First-principles data

CeBaO2F2 in R3m, No. 160, (10-10)-plane biaxial strain: -1%; PBE; unit-cell edge length c 20.65 angstrom; density 5.715 g cm⁻³; mean nearest-neighbor separation 2.343 angstrom; shortest O–neighbor distance in the first coordination shell 2.054 angstrom; longest center-to-vertex distance in the O coordination polyhedron 2.942 angstrom; out-of-plane strain normal to (10-10) 1.407 %
Zn2Mg6CN in P4/mmm, No. 123, (100)-plane biaxial strain: +1.6%; PBE; unit-cell edge length c 8.850 angstrom; density 2.984 g cm⁻³; mean nearest-neighbor separation 2.347 angstrom; shortest N–neighbor distance in the first coordination shell 2.152 angstrom; longest center-to-vertex distance in the N coordination polyhedron 2.210 angstrom; out-of-plane strain normal to (100) -1.043 %
BiNb2Ge2Sb in P4mm, -1.6% biaxial strain in the (100) plane; PBEsol; unit-cell edge length c 8.150 angstrom; density 9.689 g cm⁻³; mean nearest-neighbor separation 2.740 angstrom; shortest Ge–neighbor distance in the first coordination shell 2.639 angstrom; longest center-to-vertex distance in the Ge coordination polyhedron 2.729 angstrom; out-of-plane strain normal to (100) 1.274 %
Cd5S2Se2Te in I-4m2, No. 119, (100)-plane biaxial strain: +1.5%; PBEsol; unit-cell edge length c 30.64 angstrom; density 5.342 g cm⁻³; mean nearest-neighbor separation 2.611 angstrom; shortest S–neighbor distance in the first coordination shell 2.559 angstrom; longest center-to-vertex distance in the S coordination polyhedron 2.576 angstrom; out-of-plane strain normal to (100) -1.431 %